Simulation summary

Task: estimate the r²SCAN+rVV10 result for a surface Cu atom (bonded to 8 Cu, and to Cl of the adsorbate; level with the adsorbate-free surface's top heavy atom; one of 8 alike) beside reacted Cl2 (split into 2 × Cl (on Cu)) on bare Cu(100) surface (surface coverage 0.99 nm⁻²) (remark: other products may be lower).
Answer: shortest Cu–Cu bond length 2.46 angstrom, Cu-Cu bond length (max) 2.59 angstrom and surface–adsorbate Cu–Cl bond length 2.46 angstrom